Calculated properties

## bare (100) face of copper, bis(ethylcyclopentadienyl)ruthenium adsorbed on a full inhibitor layer of aniline (bound by aniline → C6H6N* + ½ H2; 3.9 per nm²), less one molecule per cell,, 1.01 nm² surface unit cell
r²SCAN+rVV10 results
remark: crowded by its periodic images
closest approach of the molecule's H to any inhibitor C atom: 2.55 angstrom
z(Ru, precursor) − z(top heavy atom, undisturbed layer): 0.5 angstrom
Bader charge of the adsorbate: -0.02 e

## clean TiN(100) surface, Mo(CO)6 adsorbed on a full inhibitor layer of butanal (bound by butanal → C4H7O* + ½ H2; 5.6 per nm²), lateral cell area 1.78 nm², under 10 Pa of gas
transition-state theory on r²SCAN+rVV10 results
remark: not checked against measurements; with estimated vibrations
common logarithm of the fraction of sites occupied by the intact molecule at equilibrium at 250 °C, disregarding reactions: -8.0

## amorphous HfO2 film surface with an areal OH density of 6.7/nm², reaction O-[C3H9Si]* + InMe3 → O-InMe2* + [C3H9Si]Me (InMe3 = trimethylindium) at a full inhibitor layer of (dimethylamino)trimethylsilane (bound by SiMe3(NMe2) + H* → SiC3H9* + C2H7N; 2.5 per nm²), 1.19 nm² surface unit cell
rev-vdW-DF2//r²SCAN+rVV10 results
remark: not checked against measurements; from a constrained structure, not a true saddle; one patch of a glass that a learned potential made
saddle-point energy relative to the isolated reactants: 1.25 eV
Ea from the adsorbed state: 1.59 eV

## bare (110) face of tungsten, reaction [C6H6N]* + Ta(NMe2)5 → NMe2* + [C6H6N]Ta(NMe2)4* (Ta(NMe2)5 = pentakis(dimethylamido)tantalum) at a full inhibitor layer of aniline (bound by aniline → C6H6N* + ½ H2; 2.7 per nm²), less one molecule per cell,, lateral cell area 1.48 nm², under 10 Pa of gas
transition-state theory on optB88-vdW//r²SCAN+rVV10 results
remark: not checked against measurements; from a constrained structure, not a true saddle; with estimated vibrations
Arrhenius activation energy of the surface reaction starting from the adsorbed state at 250 °C: 1.85 eV
log10(k/s⁻¹) from the adsorbed state at 250 °C: -8.2
log10 of the reverse rate constant in s⁻¹ at 250 °C: -3.4
base-10 logarithm of the reactive sticking coefficient, 250 °C: -17.0

## amorphous SiO2 film surface with an areal OH density of 4.1/nm², reaction C6H15Si* + H2O → C6H16OSi + H* at a full inhibitor layer of butyl(dimethylamino)dimethylsilane (bound by SiMe2(nBu)(NMe2) + H* → SiC6H15* + C2H7N; 2.1 per nm²), 1.45 nm² surface unit cell
r²SCAN+rVV10 results
remark: one patch of a glass that a learned potential made; the slab has a lower form
transition-state Bader charge of the reacting Si atom: 2.99 e
transition-state Bader charge of the reacting H atom: 0.67 e

## Si(100)-(2×1), with one H on each dimer atom, carrying the product of MoOF4 → MoOF4* (with new covalent bonds, with further changes of bonds), reaction MoF4(μ-O)* + H2 → MoHF3(μ-O)* + HF, lateral cell area 1.18 nm², under 10 Pa of gas
transition-state theory on HSE06-D3(BJ)//r²SCAN+rVV10 results
remark: not checked against measurements; a higher saddle may lie on the way; other bonds change too; the precursor's own reaction is doubtful; the saddle may be that of another motion
log10(r_net / s⁻¹) per site at 150 °C, competing reactions neglected: -6.1
log10(r_net / s⁻¹) per site at 250 °C, competing reactions neglected: -4.0
log10(r_net / s⁻¹) per site at 350 °C, competing reactions neglected: -2.6
log10(r_net / s⁻¹) per site at 450 °C, competing reactions neglected: -1.5

## bare Mo(110), MoF6 adsorbed on a full inhibitor layer of (dimethylamino)trimethylsilane (bound by SiMe3(NMe2) → SiC5H14N* + ½ H2; 2.0 per nm²), 1.54 nm² cell
optB88-vdW//r²SCAN+rVV10 results
remark: not checked against measurements
E_ads of the molecule (negative = bound): -2.30 eV

## bare Ru(0001), reaction C3H8ClSi* + H2O → SiMe3Cl + OH* at a full inhibitor layer of chlorotrimethylsilane (bound by SiMe3Cl → SiC3H8Cl* + ½ H2; 2.5 per nm²), 1.57 nm² cell, gas at 10 Pa
transition-state theory on r²SCAN+rVV10 results
remark: this method missed its lab check on layers' densities and losses; a barrierless path may exist; a higher saddle may lie on the way; includes a rearrangement of the surface; other bonds change too; some of the layer's molecules broke further as it was packed; the loss may only thin the layer
log10(r_net / s⁻¹) per site at 150 °C, competing reactions neglected: 3.6
log10(r_net / s⁻¹) per site at 250 °C, competing reactions neglected: 3.1
log10(r_net / s⁻¹) per site at 350 °C, competing reactions neglected: 2.8
log10(r_net / s⁻¹) per site at 450 °C, competing reactions neglected: 2.5

## amorphous MoO3 with 4.1 OH per nm² (a model of molybdenum's native oxide), carrying the product of Ru(PhEt)(Et-chd) → Ru(PhEt)* + Et-chd, reaction Ru(PhEt)* + H2 → Ru(H2)* + PhEt, 1.46 nm² surface unit cell
rev-vdW-DF2//r²SCAN+rVV10 results
remark: not checked against measurements; a lower path may exist; from a constrained structure, not a true saddle; its electronic state is in doubt; one patch of a glass that a learned potential made; the precursor's own reaction is doubtful
saddle-point energy relative to the isolated reactants: 0.59 eV

## amorphous Al2O3 film surface with an areal OH density of 7.2/nm², reaction O-H* + MoF6 → O-MoF5* + HF at a full inhibitor layer of ethanol (bound by EtOH + OH* → C2H5O* + H2O; 5.4 per nm²), less one molecule per cell,, lateral cell area 1.11 nm², under 10 Pa of gas
transition-state theory on HSE06-D3(BJ)//r²SCAN+rVV10 results
remark: not checked against measurements; one patch of a glass that a learned potential made; the slab has a lower form; with estimated vibrations
log10(r_net / s⁻¹) per site at 250 °C, competing reactions neglected: -8.7
log10(r_net / s⁻¹) per site at 400 °C, competing reactions neglected: -7.0
log10(r_net / s⁻¹) per site at 550 °C, competing reactions neglected: -5.8

## bare (111) face of rhodium, reaction MoCl5 → MoCl4* + Cl* at a full inhibitor layer of (dimethylamino)trimethylsilane (bound by SiMe3(NMe2) → SiC5H14N* + ½ H2; 2.0 per nm²), less one molecule per cell,, 0.99 nm² surface unit cell
r²SCAN+rVV10 results
remark: not checked against measurements; r2SCAN+rVV10's magnetism here may be an artefact
saddle-point energy relative to the isolated reactants: -4.46 eV
Ea from the adsorbed state: 0.02 eV
transition-state destabilization by the inhibitor (positive if raised), inhibited minus uninhibited surface at their respective best sites: 0.47 eV
reaction energy from the separated reactants to the adsorbed products: -5.26 eV